First-principles data

At the optB88-vdW//rev-vdW-DF2 level, Al(CH₃)₃* → Al(CH₃)₂* + CH₃* on Al-terminated Al₃Ti(110) (remark: the same calculation in rev-vdW-DF2 missed its lab check; no saddle, as the path falls straight to the products; further bonds break past the saddle; the top lies below the separated reactants or products) shows an energy barrier of the proposed pathway from the adsorbed reactant of -0.07 eV and a peak energy of the proposed reaction pathway with respect to the gaseous reactant of -0.96 eV.
At the DFT-r2SCAN level, Rh_ad on Rh/Si-terminated RhSi(101) (MnP type) (top atoms shifted to the lowest form found in the cut's own cell) (remark: not checked against measurements; uses lower magnetic states in which it wasn't relaxed) shows an effective formation energy E_f,eff at T = 300 °C, referenced to the stoichiometric bulk of 1.19 eV.
At the scalar-relativistic r2SCAN level, a two-atom system of uncharged Ca and Y in free space (lowest electronic state found, the interaction energy over the bare nuclei's repulsion) (remark: not checked against measurements) shows a screening function at an interatomic distance of 2 Å of 0.000548, a screening function at an interatomic distance of 2.2 Å of 0.000275, a screening function at an interatomic distance of 2.4 Å of 0.000114, a screening function at an interatomic distance of 2.6 Å of -6.44e-06 and a screening function at an interatomic distance of 2.8 Å of -0.000108.
At the rev-vdW-DF2//r2SCAN+rVV10 level, Mo(CO)6 adsorbed on a full inhibitor layer of 1-hexyne (bound by BuCCH → C6H9* + ½ H2; 5.4 per nm²) on W(110) (clean surface) (1.48 nm² cell) (remark: not checked against measurements) shows an adsorption energy for molecular (undissociated) adsorption, negative if favorable of -0.33 eV.
According to r2SCAN+rVV10, Gd/Ta co-doped tetragonal HfO₂ (P42/nmc) with 6.25% Gd and 6.25% Ta on the cation sites (stress-free, one quasi-random Hf28Gd2Ta2O64 cell) (remark: this method missed its lab check; the tetragonal cell is distorted, and is tetragonal only on average) has an energy relative to the polar orthorhombic Pca2_1 phase of 52.8 meV per formula unit.
At the transition-state theory on optB88-vdW//r2SCAN+rVV10 level, the reaction [C2H3N3]* + Mo(CO)6 → [C2H3N3]Mo(CO)5* + CO at a full inhibitor layer of 1,2,4-triazole (bound by triazole → C2H3N3*; 2.6 per nm²) on Mo(110) (clean surface) (1.54 nm² cell, gas at 10 Pa) (remark: not checked against measurements; from a constrained structure, not a true saddle; with estimated vibrations) shows a log10[k(250 °C)/s⁻¹] for the adsorbed precursor state reacting of 0.5.
At the rev-vdW-DF2 level, N in place of one Si atom 5.4 Å below the Si-terminated C49-TiSi2(021) surface (axes a < c < b, N relaxes off the site) (remark: the real surface would probably be partly covered by its own adatoms) shows a vertical position of N above the clean surface's outermost atoms of -5.68 Å, a N off-centering distance of 1.94 Å, a closest nitrogen–silicon contact distance of 1.85 Å, a closest nitrogen–titanium contact distance of 1.94 Å, a Bader effective charge of N of -1.87 e and a largest atomic displacement in the host lattice of 0.30 Å.
At the DD-PBE0 level, interstitial H in amorphous InGaZnO4 (cooled at 3 K/ps) (168-atom sample no. 7, Fermi level at the conduction band minimum, against ½H2) (remark: a learned potential made the glass; not checked against measurements) shows a defect formation energy at the lowest-energy site, q = +1 of -0.38 eV, a minimum formation energy across sites in the -1 charge state, excluding non-hydride configurations at -1 of 0.28 eV and an E_form at the most stable site (OH beside 2 trapped e⁻, q = -1) of -0.24 eV.
At the RPBE level, Th at the coincidence interface of Ir(111) with Ti-terminated TiN(111) (one solute atom per 1.02 nm², matched at 16:13 surface cells, rotated by 13.9°, TiN strained by 0.8% and 0.8%) (remark: the same calculation in r2SCAN missed its lab check; an idealized interface, with no sites tried inside the TiN; the conductor would break within itself first) shows a change in Griffith work of interfacial separation per solute atom (Rice-Wang, negative if embrittling), solute on the TiN fracture surface of 0.45 eV.
At the r2SCAN+rVV10 level, Sc:Hf₀.₅Zr₀.₅O₂, tetragonal P42/nmc, 6.25% cation-site substitution with 1.56% compensating and 3.12% additional uncompensated O-site vacancies (stress-free, one quasi-random Hf15Zr15Sc2O61 cell) (remark: not checked against measurements; the tetragonal cell is distorted, and is tetragonal only on average) shows a mean optical dielectric constant of 5.28.
At the r2SCAN+rVV10 level, Rh adatom on bare WC(0001), W-terminated (remark: this method missed its lab check on metal adatoms) shows an energy of adsorption from the free atom (negative for stable adsorption) of -5.872 eV.
According to HSE06 on r2SCAN+rVV10 geometries, yttrium-doped wurtzite Al₀.₆₇Sc₀.₃₃N (2.08% of cation sites) (stress-free, one quasi-random Al31Sc16YN48 cell) (remark: this method missed its lab check) has a theoretical band-gap energy (counting any defect levels) of 4.5 eV.
At the r2SCAN+rVV10 level, the reaction Si-O + HCl → Si-Cl + H-O of one molecule with one Si-O bond in amorphous SiO2 with one OH group to six Si (modelled as Si36O75H6) (at one 1.64 Å bond picked as typical, with the attacked Si bonded to 4 O, and the leaving O to 2 Si at an angle of 132° to the bond) (remark: barely checked against measurements; the glass is a bond-switching model; probably about 0.2 eV too low, to judge by coupled cluster on molecules; the highest of 2 saddles) shows an energy barrier relative to the most stable pre-reaction complex at the bond of 1.90 eV.
At the PBEsol on r2SCAN+rVV10 geometries level, perovskite SrTiO₃ with 1 Ga and 1 Nb both substituting for Ti per 8 formula units (lowest arrangement found, stress-free, space group P1, pseudocubic axes a ≤ b ≤ c) (remark: not checked against measurements) shows an average BEC of O along a of -3.05 e, a mean oxygen dynamical effective charge along the b axis of -3.05 e and an average Born effective charge of O along the c axis of -3.10 e.
At the ωB97M-V//ωB97X-D3(BJ) level, gaseous W(CO)(PH3) (name: carbonyl(phosphine)tungsten) shows a spin degeneracy of the electronic ground state of 3.
According to HISS, the vacancy–Y complex (Va_Al–Y_Al) in wurtzite AlN [No. 186] (net spin 2 μB at charge -1 and 1 μB at charge -2, in a metastable form at charge -2) (remark: such values missed their lab check) has a spectral width of the emission at T = 0 K (e⁻ capture, initial q = -1) of 0.55 eV and a free-to-bound emission linewidth at 0 K (hole capture in charge state -2) of 0.53 eV.